r2SCAN + T-matrix and Boltzmann transport predicts that Y_C in β-silicon carbide (q = +3, Y relaxed off-site, no electron–phonon scattering, defect density 1e20 cm⁻³) (remark: this method missed its lab check on dopants that give free carriers; the defect's scattering is probably a little low) has an average rate of phonon scattering by defects at 2 THz of 2.9 ns⁻¹, an average rate of phonon scattering by defects at 3 THz of 380 ns⁻¹, an average rate of phonon scattering by defects at 4 THz of 50 ns⁻¹, an average rate of phonon scattering by defects at 6 THz of 130 ns⁻¹, an average rate of phonon scattering by defects at 8 THz of 210 ns⁻¹ and an average rate of phonon scattering by defects at 12 THz of 180 ns⁻¹.

PBEsol on r2SCAN geometries gives an extra Mg atom in organosilicate glass (SiCOH) with one methyl group to three Si (ground-state site in each structural model, averaged over models) (remark: not checked against measurements; the glass is a bond-switching model) a transition level (+2/0) above Ev of 2.98 eV.

r2SCAN+rVV10 predicts that one H2O molecule in a-Si:H supercell of composition H₁₂Si₁₀₈ (hydrogen atomic fraction 10%) (at the bottleneck of one cell, ring of 10 Si atoms, centered 1.92 Å from the nearest atom of the unperturbed glass, shortest O–Si distance 1.86 Å) (remark: not checked against measurements; a learned potential made the glass; for the intact gas, which may also react with the glass; the gas is partly an ion, which semilocal DFT favours; a lower path may be missing) has an overall permeation barrier along the optimal minimum-energy path (MEP) through the glass, referenced to the isolated gas species of 3.25 eV, an activation energy for diffusion, from the most stable site to the top of the easiest path through the glass of 3.82 eV and a ZPE correction to the permeation barrier of 0.00 eV.

rev-vdW-DF2 predicts that Ni(tmeda)Cl2 adsorbed on Si-terminated NiSi2(111) (tmeda: tetramethylethylenediamine) (remark: some starts fell apart, so it may be short-lived) has a ZPE change on adsorption of -0.02 eV, a net charge of the adsorbed species by Bader analysis of -0.50 e, a ΔWF on adsorption, 1.54 nm² per adsorbate of -1.54 eV and a wavenumber of the stiffest harmonic adsorbate mode of 3062 cm⁻¹.

ωB97X-D3(BJ) predicts that gaseous n-C3F7OCH3⁻ (doublet, in loosely held pieces, anion of: heptafluoropropyl methyl ether) has an energy of zero-point vibrations of 1.958 eV.

HSE06+rVV10 on r2SCAN+rVV10 geometries predicts that one Pd atom on suspended graphene with a V2 defect whose 4 dangling-bond atoms are exchanged alternately for N and O (remark: not checked against measurements; may not be converged; leaving the opening costs more) has a through-sheet diffusion barrier from the deepest site of 0.38 eV.

HISS predicts that Fᵢ in m-hafnium oxide (N↑ − N↓ equivalent to 1 μB at q = 0 and 0 μB at q = -1, higher-lying local minimum at q = 0) (remark: this method missed its lab check) has an acceptor level (0/-1) above Ev of 1.74 eV and an acceptor level (0/-1) below Ec of 4.83 eV.

HSE06 hybrid DFT predicts that Ca_Ga in α-gallium nitride (global-minimum configuration found for each charge state) (remark: not checked against measurements) has a relaxation volume in charge state -1 with the Fermi level at the valence band maximum of 11.2 Å3, a trace of the relaxation volume tensor for q = -1, EF at the CBM of 5.1 Å3, a linear strain dependence of the formation energy under in-plane biaxial tension on (001), defect charge -1, Fermi level pinned at the valence band edge of -223 meV/% and a strain coefficient of the formation energy for uniaxial stress along [100], tension positive, charge state q = -1, EF = VBM of -76 meV/%.

transition-state theory on r2SCAN+rVV10 gives the reaction N-H* + HfCl4 → N-HfCl3* + HCl at a full inhibitor layer of butylamine (bound by BuNH2 → C4H11N*; 1.7 per nm²), less one molecule per cell, on a-Si₃N₄ with 4.3 NH₂/nm² and 4.3 NH/nm² (1.16 nm² surface unit cell, gas-phase pressure of 10 Pa) (remark: not checked against measurements; from a constrained structure, not a true saddle; its edge-sharing tetrahedra may be unusually reactive; one patch of a glass that a learned potential made; the products lie above the transition state; the slab has a lower form; with estimated vibrations) a kB T² d ln k/dT for the reaction from the adsorbed state at 250 °C of 1.02 eV, a log10 of the first-order pre-exponential factor for reaction of the adsorbed species in s⁻¹ at 250 °C of 13.1, a decadic logarithm of the rate coefficient in s⁻¹ for reaction out of the adsorbed state at 250 °C of 3.3 and a log10 of the reactive uptake coefficient at 250 °C of 0.0.

DFT (PBEsol) gives wurtzite AlN with 8.33% Gd on the cation sublattice (cell relaxed to zero stress, single Al₄₄Gd₄N₄₈ SQS, lowest-energy polarization inversion path found with no imposed uniformity, 48 f.u.) (remark: not checked against measurements) a ferroelectric switching energy barrier of 70.4 meV per formula unit.

DFT (PBEsol) predicts that gallium oxide [C2/m] (β-gallia-type structure, axes b < c < a, β = 104°, in hydrostatic tension) (remark: not checked against measurements; in r2SCAN an instability sets in before the peak; the crystal gives way abruptly) has an ideal hydrostatic tensile strength (first maximum of the true stress) of 16.9 GPa and an average engineering linear strain at the stress maximum of 4.8 %.

PBE0-D3(BJ)/SMD//B3LYP-D4 with 12 explicit outer waters predicts that the aqueous equilibrium [Ga(C2H7NO)(H2O)4]³⁺ + C2H7NO ⇌ [Ga(C2H7NO)(C2H8NO)(OH)(H2O)2]³⁺ + H2O (ligand, in any protonation state: ethanolamine) (remark: the same calculation in ωB97M-V/SMD missed its lab check; the method's mean absolute error on like measurements is 2.2 log units) has a log10 of the association constant at 25 °C of 4.3.